DFT results

Q: What does GGA-PBEsol give for Sc2ZrCoCu2Al3(010) surface [Amm2] (5.7 Å thick layer)?
A: The density of states within about 0.2 eV of the Fermi level is 0.940 states/eV per atom.

Task: estimate the MS-PBEl result for Li2CdSb(110) surface [Fm-3m] (4.7 Å thick layer).
Answer: density of states within about 0.2 eV of the Fermi level 0.384 states/eV per atom

Task: estimate the r2SCAN+SOC result for the (110) surface of Rh2Pt3 [I4/mmm] (3.9 Å film) (remark: doubtful).
Answer: density of states within about 0.2 eV of the Fermi level 1.609 states/eV per atom

Task: estimate the rev-vdW-DF2 result for Sc3Au2Ga4(001) surface [C2/m] (14.6 Å thick layer).
Answer: density of states within about 0.2 eV of the Fermi level 0.501 states/eV per atom